Calculated properties

At the DFT (PBEsol) level, tetragonal double perovskite Cs2AgAuCl6 (+1.6% axial strain in the [001] direction) shows an electron effective mass of 0.29 m_e.
At the r2SCAN meta-GGA level, ErAgS2 (space group I4_1md) shows a density of states within about 0.2 eV of the Fermi level of 1.158 states/eV per atom, a spin polarisation near the Fermi level of -93.80 % and a largest spin moment on one atom of 2.890 μB.
According to DFT (PBEsol), Nb4GaC3 (space group P63/mmc) (-1.6% biaxial strain in the (0001) plane) has a calculated band gap of 0.00 eV.
According to TM, KMn2H7 (space group Cmmm) has a magnetic moment of 0.65 μB/atom.